DFT results

When Hf3SnO8 [I-42m] is calculated with PBEsol (remark: without LO-TO splitting), the top zone-centre optical mode is 701 cm^-1.